DFT results

- Cd2Zn in Fm-3m, no. 225: the relaxation of a second structure type (r2SCAN) change in DFT band gap on going to the rutile structure 0.00 eV, ΔV/V_initial (initial phase → rutile phase) 15.7 %